Calculated properties

When Ga2 In1 Se1 Te2 (Cm) is calculated with PET-OMat-S+D3(BJ) (machine-learned potential), the enthalpy of formation is -0.35 eV/atom.
We ran DFT-r2SCAN on As4 Si1 Sn1 Zn2 (I4̄2m) and found that its enthalpy of formation is -0.26 eV/atom.
We ran vdW-DF on Pt1 Sc2 Sn1 (P4/mmm) (remark: doubtful: it includes the strain energy of another functional's geometry) and found that its enthalpy of formation is -0.87 eV/atom.
We ran r²SCAN+rVV10 on Mo3 S3 Se1 Te2 (Cm) (remark: doubtful: it includes the strain energy of another functional's geometry) and found that its enthalpy of formation is -0.72 eV/atom.
We ran DFT-r2SCAN on Al1 Ca1 Ga5 Ir1 (P4mm) and found that its enthalpy of formation is -0.40 eV/atom.
We ran DFT-r2SCAN on N2 Sc1 Y1 (Pmmm) and found that its enthalpy of formation is -2.06 eV/atom.
We ran r²SCAN+SOC on Ge1 Hg1 Te4 Tl2 (I4̄2m) (remark: doubtful: it includes the strain energy of another functional's geometry) and found that its enthalpy of formation is -0.22 eV/atom.
We ran MS0 on La4CuO7 (C2/m) (remark: doubtful: it includes the strain energy of another functional's geometry) and found that its enthalpy of formation is -3.18 eV/atom.
We ran DFT-r2SCAN on Be1 La3 Lu1 S7 (P6₃) and found that its enthalpy of formation is -2.19 eV/atom.
We ran MACE-MPA-0 (machine-learned potential) on Sc4PtIn3 (P4/mmm) and found that its enthalpy of formation is -0.64 eV/atom.
When Hf2 Pt3 (I4/mmm) is calculated with DFT-PBEsol, the enthalpy of formation is -1.09 eV/atom.
We ran PET-OMAD-S (machine-learned potential) on Cd3Zn2Se2Te3 (Imm2) and found that its enthalpy of formation is -0.45 eV/atom.